Simulation summary

[PET-OMat-S (machine-learned potential)] rhombohedral BiAu2Ag3 in R32: formation energy from the elements = 0.0 eV atom⁻¹
[LDA] antifluorite K2PtCl6 in Fm-3m: formation energy from the elements = -1.6 eV atom⁻¹; vs experimental value: formation enthalpy = -1238.5 kJ/mol (single crystal, 298 K)
[PW91] Li2GeO3 in Cmc21: formation energy from the elements = -1.9 eV atom⁻¹
[LDA] monoclinic V2Hf2CN3 in C2/m (remark: doubtful: it includes the strain energy of another functional's geometry): formation energy from the elements = -1.7 eV atom⁻¹
[SevenNet-0+D3(BJ) (machine-learned potential)] rhombohedral Sn2TiS3Se3 in R3: formation energy from the elements = -0.8 eV atom⁻¹
[MACE-MPA-0+D3(BJ) (machine-learned potential)] monoclinic BaNCSI in P21/m: formation energy from the elements = -1.1 eV atom⁻¹
[PBEsol] triclinic NbTaSb2O10 in P1 (remark: doubtful: it includes the strain energy of another functional's geometry): formation energy from the elements = -2.1 eV atom⁻¹
[LDA] Ga4As2BrCl in Pm: formation energy from the elements = -0.3 eV atom⁻¹
[LAK] rhombohedral HgCdS2 in R3m (remark: doubtful: it includes the strain energy of another functional's geometry): formation energy from the elements = -0.5 eV atom⁻¹
[PBE] monoclinic GaAlInScN4 in Pm: formation energy from the elements = -0.8 eV atom⁻¹
[LDA] monoclinic GaAlIn3AsSb4 in Cm: formation energy from the elements = -0.1 eV atom⁻¹
[PET-OMat-S (machine-learned potential)] orthorhombic Ni3Co3Fe2 in Pmmm: formation energy from the elements = 0.0 eV atom⁻¹
[MACE-MPA-0 (machine-learned potential)] cubic Pd3Ir in Pm-3m: formation energy from the elements = 0.2 eV atom⁻¹
[PBEsol] GaIn4AlSe6, sheet (remark: doubtful: it includes the strain energy of another functional's geometry): formation energy from the elements = -0.5 eV atom⁻¹
[r²SCAN] monoclinic PdNi3Ir4Ge3Si5 in Pm: formation energy from the elements = -0.5 eV atom⁻¹
[PBE] tetragonal InScYN3 in I4mm: formation energy from the elements = -1.1 eV atom⁻¹